Computed values

crystal  symmetry  system  measured  method  calculated largest energy gap near the Fermi level [eV]  calculated E_gap (HOMO-LUMO) [eV]
boron nitride  Cmc2_1  ε_biaxial = +1%, strain plane (11-20)  unstrained BN (hexagonal, P63/mmc): band gap = 6.0 eV (direct)  WC  4.947  4.947
SnGeSSe  Pm  neutral S monovacancy (next to 3 Ge), supercell of 32 atoms  -  HSE06@PBE  0.352  0.352